According to HSE06, B_i point defect near the interface of a-Al₂O₃ on a-InGaZn₄O₇ (amorphous InGaZn₄O₇ layer, 1.2 Å away from interface 1, bonded to 3 oxygen atom(s) when the charge is +3 and 3 when it is +1) (remark: one site in one model; one charge is only metastable; not converged with the cell's size; its depth differs with its charge; this method missed its lab check) has a transition level above valence band of amorphous InGaZn4O7 (+3/+2) of 4.90 eV, a transition level below conduction band of amorphous InGaZn4O7 (+3/+2) of -2.43 eV, a transition level above valence band of amorphous Al2O3 (+3/+2) of 4.72 eV and a transition level below conduction band of amorphous Al2O3 (+3/+2) of 0.72 eV.